DFT results

crystal & space group & system & theory & remark & result \\
\hline
a-Si$_2$N$_2$O (NH$_2$: 1.7 nm⁻², OH: 3.4 nm⁻², NH: 3.4 nm⁻²) & - & reaction aniline → NHPh* + H* (by N-H scission, opening one of the surface's Si-N bonds), surface cell area 1.18 nm², p = 10 Pa & transition-state theory on HSE06-D3(BJ)//r²SCAN+rVV10 & r2SCAN+rVV10 missed its lab check on sticking probabilities; its edge-sharing tetrahedra may be unusually reactive; one patch of a glass that a learned potential made; the product can fall back, so it assumes a further step that takes 1 s; the slab has a lower form; with estimated vibrations & common logarithm of the net per-site reaction rate in s⁻¹ at 150 °C, competition from other reactions ignored -11.1; common logarithm of the net per-site reaction rate in s⁻¹ at 250 °C, competition from other reactions ignored -9.2; common logarithm of the net per-site reaction rate in s⁻¹ at 350 °C, competition from other reactions ignored -8.0; common logarithm of the net per-site reaction rate in s⁻¹ at 450 °C, competition from other reactions ignored -8.4 \\
clean (111) facet of Cu & - & reaction [C6H5N]H* + RuO4 → [C6H5N]ORuO2(OH)* at a full inhibitor layer of aniline (bound by aniline → C6H6N* + ½ H2; 5.4 per nm²), surface cell area 1.48 nm², p = 10 Pa & transition-state theory on r²SCAN+rVV10 & not checked against measurements; with estimated vibrations & Arrhenius activation energy for reaction from the adsorbed state (250 °C) 0.66 eV; log10(A / s⁻¹) for the reaction from the adsorbed state at 250 °C 11.6; lg(k/s⁻¹) for the reaction starting from the adsorbed state, 250 °C 5.2; log10 of the back-reaction rate constant in s⁻¹ at 250 °C -2.6; log10 of the reactive sticking probability at 250 °C -5.2 \\
reaction TaCp(CO)4* → Ta(cyclo[CCHCHCHCH])(CO)4* + H* on Al-terminated Al3Ta(110) & - & - & rev-vdW-DF2 & this method puts whole depositions too far uphill & surface reaction energy ΔE, each adsorbate in its own cell -0.25 eV \\
the gas-phase reaction WOCl4(PMe3) → WOCl4 + PMe3 & - & - & ωB97M-V//PBE0-D3(BJ) & this method missed its lab check & ΔH$_{diss}$(298 K) of the bond 99.3 kJ mol⁻¹; reaction free energy at 298 K and 1 bar 51 kJ mol⁻¹; reaction free energy at 500 K and 1 bar 17 kJ mol⁻¹; reaction free energy at 700 K and 1 bar -17 kJ mol⁻¹ \\
SiO$_2$-covered Si(001) (model #2) & - & Si atom (bonded to 3 O at 1.61 to 1.62 Å and 1 Si at 2.43 Å; 1.3 Å from the defect's centre; 4.4 Å into the amorphous SiO2 from the interface) at an O vacancy (charge 0; 3.9 Å into the amorphous SiO2 from the interface) in a stack & r²SCAN ΔSCF on HSE06 geometries & atoms' shifts narrowly missed their lab check; one small model of the interface; the frozen core made Si's shifts 12% too large in test molecules & E$_B$(Si 2p, with defect) − E$_B$(Si 2p, same atom without defect) -0.61 eV \\
elementary step AlH$_3$(N(CH$_3$)$_3$)* → AlH$_2$(N(CH$_3$)$_3$)* + H* over the Mo(110) slab & - & - & harmonic transition-state theory on RPBE//rev-vdW-DF2 & it probably has a faster way to split & decadic logarithm of the forward rate coefficient in s⁻¹ at 200 °C 12.4; decadic logarithm of the forward rate coefficient in s⁻¹ at 300 °C 12.6; decadic logarithm of the forward rate coefficient in s⁻¹ at 400 °C 12.6; lg(k$_{rev}$/s⁻¹) at 300 °C, site-normalised, unit coverages 10.5; log10 of the reaction probability per incident gas molecule at 300 °C 0.0 \\
HCl adsorbed on bare anatase TiO2(101) & - & coverage 0.86 per nm², intact & r²SCAN+rVV10 & - & deformation energy of the surface 0.13 eV; E(adsorbate in adsorbed geometry) − E(relaxed free adsorbate) 0.03 eV; interaction energy of the deformed adsorbate and surface -0.75 eV; E$_{ads}$,nl (nonlocal dispersion part of the adsorption energy) -0.15 eV; change in zero-point vibrational energy on adsorption 0.06 eV; maximum harmonic frequency of the adsorbate 2360 cm⁻¹ \\
hydrogen abstraction from Ti(CH$_3$CH(CH$_2$)CH$_3$)Cl$_3$* by the Al-terminated Al$_3$Ti(110) surface to form Ti(CH$_3$C(CH$_2$)CH$_3$)Cl$_3$* and H* & - & - & rev-vdW-DF2 & this method puts whole depositions too far uphill & surface reaction energy ΔE, each adsorbate in its own cell 0.44 eV \\
adlayer of MeCp on Al/Sc-terminated Al3Sc(111) & - & surface cell area 2.03 nm² & optB88-vdW//rev-vdW-DF2 & not checked against measurements; the surface itself rearranges & adlayer formation energy per adsorbate at 2.5/nm², with gaseous CH$_4$ and H$_2$ as reference states 5.00 eV; adlayer formation energy per adsorbate at 3.0/nm², with gaseous CH$_4$ and H$_2$ as reference states 5.13 eV; adlayer formation energy per adsorbate at 3.4/nm², with gaseous CH$_4$ and H$_2$ as reference states 5.33 eV; adlayer formation energy per adsorbate at 3.9/nm², with gaseous CH$_4$ and H$_2$ as reference states 5.67 eV \\
N_S in a puckered SnS single layer without substrate & - & - & HSE & not checked against measurements & ΔH$_f$ of the neutral defect from N$_2$ gas and α-S 2.94 eV \\
MoP & P-6m2 & unsupported 1.11-nm-thick nanosheet with (0001) faces, made, ordered array of 5.5 fluorine adatoms per nm² on the upper face of 7 atomic layers ending in molybdenum on both sides & r²SCAN & magnetic here, unlike the bulk, perhaps spuriously & F height above the topmost atom of the film 1.46 Å; minimum distance between adsorbed F and its nearest Mo neighbor 2.24 Å \\
gaseous NbBr2⁻ & - & quintet, anion of: niobium dibromide & ωB97M-V//ωB97X-D3(BJ) & the singlet is spin-contaminated, so the true gap may differ much; a ground state's spin is unsure & electronic energy of the S = 0 state relative to the S = 2 state 0.44 eV \\
gaseous SO2Br & - & name: bromodioxosulfur & PBE0-D3(BJ)//ωB97X-D3(BJ) & not checked against measurements & IE_v 10.83 eV; adiabatic IE with rearrangement upon ionization 9.97 eV; EA_v 3.22 eV; adiabatic electron affinity 3.99 eV; vertical detachment energy of the anion 4.32 eV \\
dipolar dissociation (DD) channel e⁻ + WCl$_3$Br$_2$ → Cl⁻ + [WCl$_2$Br$_2$]⁺ + e⁻ (gas phase) & - & - & PBE0-D3(BJ)//ωB97X-D3(BJ) & not checked against measurements & 0 K thermochemical limit for the reaction 7.13 eV \\
interstitial H in non-crystalline InGaZnO$_4$ & - & sample-averaged & HSE06 (relaxed in HSE06) + transition-state theory with r²SCAN prefactors & a learned potential made the glass; the activation energy is too high, to judge by measurements & log D (base 10, D in cm²/s) for the +1 charge state at 100 °C -19.0; log D (base 10, D in cm²/s) for the +1 charge state at 200 °C -15.2; log D (base 10, D in cm²/s) for the +1 charge state at 300 °C -12.8; log D (base 10, D in cm²/s) for the +1 charge state at 400 °C -11.1 \\
NiSi & Pnma & Ru on Ni's site, rich limits set by the pure elements or spontaneous vacancies, ignoring other compounds & optB86b-vdW on r²SCAN geometries & not checked against measurements & solution energy of Ru under Ni-rich conditions, relative to bulk Ru -0.05 eV; solution energy of Ru under Si-rich conditions, relative to bulk Ru -1.03 eV \\
aqueous conversion of [CrF3(H2O)]⁻ (square planar, quintet) to [CrF3(H2O)2]⁻ (square pyramidal, quintet) & - & balancing H2O in the liquid state & LC-ωPBE-D3(BJ)/SMD//B3LYP-D4 with no outer waters & not checked against measurements & change in standard Gibbs free energy at 25 °C 8.8 kJ mol⁻¹ \\
Σ55 (9-52)[11-2] symmetric tilt grain boundary in bcc W & - & - & r²SCAN + Landauer transport & this method missed its lab check & AR 1.61 fΩ m²; average reflection probability R 57.5 %; area-normalised Landauer conductance, G/A 0.3574 ×10¹⁵ S/m² \\
Cu2O(100) with 5.6 bridging OH per nm² (a model of copper's native oxide) & - & acetic acid adsorbed, 1.43 nm² cell & transition-state theory on HSE06-D3(BJ)//r²SCAN+rVV10 & not checked against measurements & Arrhenius activation energy for molecular desorption (250 °C) 0.80 eV; log10 of the molecular desorption rate constant in s⁻¹ at 150 °C 7.8; log10 of the molecular desorption rate constant in s⁻¹ at 250 °C 9.6; log10 of the molecular desorption rate constant in s⁻¹ at 350 °C 10.8; log10 of the molecular desorption rate constant in s⁻¹ at 450 °C 11.7 \\
amorphous HfO$_2$ surface bearing 6.7 OH groups per nm² & - & reaction O-[C5H13O2Si]* + Hf(NEtMe)4 → O-Hf(NEtMe)3* + [C5H13O2Si]NEtMe* (Hf(NEtMe)4 = tetrakis(ethylmethylamido)hafnium) at a full inhibitor layer of trimethoxy(propyl)silane (bound by Si(nPr)(OMe)3 + H* → SiC5H13O2* + CH4O; 2.5 per nm²), less one molecule per cell,, 1.19 nm² supercell & optB88-vdW//r²SCAN+rVV10 & not checked against measurements; an unconfirmed saddle; crowded by its periodic images; one patch of a glass that a learned potential made & E$_{TS}$ − E$_{IS}$, with the adsorbed state as initial state (IS) 1.83 eV \\
m-ZrO$_2$ (space group P21/c) with uncompensated oxygen vacancies at 3.12% of oxygen sites & - & in-plane lattice fixed to that of the (001)-oriented polar phase under -2% biaxial strain, own lowest-energy orientation, Zr$_{32}$O$_{62}$ supercell & r²SCAN+rVV10 & - & average dynamical charge of Zr, Born (transverse) 5.22 e; average dynamical charge of O, Born (transverse) -2.70 e \\
In-Ga-Zn oxide (amorphous, 3:1:1 metal atomic ratio) & - & O atom (bonded to 1 In, 1 Ga and 2 Zn; to 2 In, 1 Ga and 1 Zn without the defect; 2.19 Å from the defect) at an O vacancy (charge 0; the missing O was bonded to 2 In and 1 Zn; nearest metals In at 1.7 Å, Zn at 1.8 Å, In at 1.9 Å, In at 3.3 Å and Zn at 3.3 Å) & r²SCAN & not checked against measurements; a learned potential made the glass; it may ionize in a larger cell; includes a lasting rearrangement of the glass; with the core hole its sign may differ & initial-state O 1s binding energy relative to the average for oxygen in the defect-free film -0.46 eV; O 1s BE shift (initial state only, same atom, defective minus pristine) -0.04 eV \\
non-crystalline Al$_3$O$_3$N & - & one He atom, deepest energy well in a single cell, centered 2.26 Å from the closest atom of the undisturbed matrix, with a closest contact of 2.33 Å between He and O & PBE0-D3(BJ) on r²SCAN+rVV10 geometries & not checked against measurements; a learned potential made the glass & dissolution energy (referenced to the free gas, negative if favorable) 0.45 eV \\
wurtzite AlN with Sc on 25% of the cation sites & - & (0001) film at -1% biaxial strain, one quasi-random Al36Sc12N48 cell, lowest unconstrained path found for polarization reversal in 48 formula units & DFT-LDA & not checked against measurements & energy barrier for polarization reversal 83.5 meV per formula unit \\